revTPSS run on Bi₃As₅Te₆ (Pm, no. 6) (remark: doubtful: it includes the strain energy of another functional's geometry) finished: formation energy = 0.0 eV/atom